DFT-PBEsol predicts that EuAgSF in P4/nmm, #129 has a formation enthalpy of -2.03 eV atom⁻¹.